## β-Si3N4(0001) with 6.0 NH2 and 6.0 NH per nm², surface N atom (bonded to H and Si, and to Ir of the adsorbate; accepting an H bond from N; 0.2 Å above the adsorbate-free surface's top heavy atom) beside the adsorbed product of the step N-H* + Ir(acac)3 → N-Ir(acac)2* + Hacac, coverage 0.67 per nm²
r2SCAN on r2SCAN+rVV10 geometries results
remark: the product may have lower forms
Bader effective charge of nitrogen in the ground state: -1.62 e
Bader charge of N with the core hole (hole charge included): -1.37 e